DFT results

Q: What does r2SCAN give for Pu₂SeF₄ in R3̄m, no. 166?
A: The me* in the ab plane is 5.9 m_e and the effective electron mass in the c direction is 3.5 m_e.

Task: estimate the r²SCAN+rVV10 result for CsLiPb₂Br₆ in R3, no. 146.
Answer: me* in the ab plane 1.0 m_e and effective electron mass in the c direction 0.48 m_e